{"compound": "monoclinic zirconia", "system": "point defect Ni_Zr, charge -1, spin 1/2, about C1 symmetry, nucleus: Zr with 7 O at 2.05 to 2.30 Å, 3.8 Å from the atom with the most spin", "method": "DD-PBE0 on HSE06 geometries", "remark": "hardly checked against measurements for such a metal; the isotropic part lacks core polarization", "⁹¹Zr anisotropic hyperfine coupling constant b (A∥ = a + 2b) [MHz]": 0.81}